Simulation summary

Within r²SCAN, the Σ17(410)[001] STGB in bcc Mo is found to have a radius of the largest empty sphere, measured to the nearest atom center of 2.27 Å.
the Σ59 (7-13)[11-2] symmetric tilt grain boundary in fcc Cu was studied in r²SCAN, where its radius of the largest empty sphere, measured to the nearest atom center equals 2.11 Å.